Simulation summary

- B20 PdAl, (111) slab, outermost layer Pd, subsurface 3 Al and, on the other side, outermost layer Al, subsurface 3 Pd: r²SCAN average surface energy of the two slab faces 1.84 J/m^2, mean tensile surface stress averaged over in-plane directions 1.2 N/m
- BaGe2P2 (P42mc), (001) surface, ending in half a plane of Ba over 2 Ge and, on the other side, ending in half a plane of Ba over Ba and 2 Ge: r²SCAN average surface energy of the two slab faces 0.86 J/m^2, mean tensile surface stress averaged over in-plane directions -0.2 N/m
- BaAg₂VSe₃S (P1), (100) slab, outermost layer a half-occupied layer of Ba, subsurface Se and, on the other side, outermost layer a half-occupied layer of Ba, subsurface S: r2SCAN+rVV10 average surface energy of the two slab faces 0.55 J/m^2, mean tensile surface stress averaged over in-plane directions 0.1 N/m
- Zn₃BeS₄ (P4̄3m), (310) slab, outermost layer Zn (out of Zn₂S₂), subsurface S, Zn₂S (out of Zn₂S₂), S, Be (out of ZnBe) and S and, on the other side, outermost layer Zn (out of ZnBe), subsurface S (out of Zn₂S₂), ZnBe, S, ZnS₂ (out of Zn₂S₂) and S: r²SCAN average surface energy of the two slab faces 0.81 J/m^2, unoccupied surface-state position below the conduction band edge 0.20 eV, mean tensile surface stress averaged over in-plane directions -0.2 N/m